## PdSnBi$_{2}$ [Cmmm]
PET-OMat-S (machine-learned potential) results
shear modulus (Hill average): 14.69 GPa
Young's modulus (Hill average): 40.08 GPa
Poisson's ratio (Hill average): 0.364
longitudinal speed of sound in a polycrystal: 2.689 km/s
transverse speed of sound in a polycrystal: 1.243 km/s
elastic Debye temperature: 137.1 K

## SrMg$_{2}$P$_{2}$ [P-3m1]
PET-OMAD-S (machine-learned potential) results
shear modulus (Hill average): 40.00 GPa
Young's modulus (Hill average): 96.18 GPa
elastic constant C11: 107.9 GPa
elastic constant C12: 34.42 GPa
elastic constant C13: 28.61 GPa
elastic constant C33: 88.50 GPa

## LiIrS$_{2}$ [P-3m1]
r²SCAN results
remark: doubtful: two programs disagree under PBEsol
lattice constant c: 5.594 Å

## HfZr$_{2}$SiC$_{4}$ [P3m1]
SevenNet-l3i5+D3(BJ) (machine-learned potential) results
volume: 14.8 Å³/atom

## MnMo<sub>2</sub>Pt<sub>4</sub>V [Cmmm, no. 65]
N12 results
volume: 14.3 Å³/atom

## SrSbH [R3m]
PBEsol+D3 results
formation energy: -0.70 eV/atom

## PdRh$_{2}$Zn [I-4m2]
PBEsol results
Poisson's ratio (Hill average): 0.327
longitudinal speed of sound in a polycrystal: 5.441 km/s
transverse speed of sound in a polycrystal: 2.758 km/s
elastic Debye temperature: 385.2 K

## In$_{2}$PSb [C2/m]
HSE06 results
density of states within about 0.2 eV of the Fermi level: 0.393 states/eV per atom
mean Fermi velocity: 8.803 10⁵ m/s
shear modulus (Hill average): 23.53 GPa
Young's modulus (Hill average): 63.11 GPa
Poisson's ratio (Hill average): 0.341
longitudinal speed of sound in a polycrystal: 3.855 km/s

## Zr$_{2}$Pt$_{2}$GeSi [R3m]
PBEsol results
calculated smallest direct gap: 1.609 eV

## EuIr2Ge2 [Fmmm]
PBEsol results
density of states within about 0.4 eV of the Fermi level: 1.386 states/eV per atom
spin polarisation near the Fermi level: 77.23 %
largest spin moment on one atom: 6.718 μB

## Ge<sub>2</sub>SSe<sub>2</sub>Sn<sub>2</sub>Te [Cm, no. 8]
vdW-DF-cx results
formation energy: -0.39 eV/atom

## open-framework Si (Si24), [010] axis strained uniaxially by -1.6%
BEEF-vdW results
calculated band gap: 0.59 eV
observed: unstrained Si (orthorhombic o-Si24 (CAS zeolite type), Cmcm): band gap = 1.3 eV (quasidirect, approximate)